Formula & System & Theory & Remark & ¹⁷O quadrupolar coupling constant C_Q [MHz] \\
\hline
low-density amorphous InGaZnO$_4$ (5.53 g/cm³) & O atom (bonded to 2 In and 2 Zn; 3.59 Å from the defect) at interstitial H (charge +1; as a hydroxyl; nearest metals Zn at 2.3 Å, Ga at 2.5 Å, In at 2.6 Å, Zn at 2.8 Å and In at 2.9 Å) & LAK on r²SCAN geometries & such values missed their lab check; a learned potential made the glass & 3.39 \\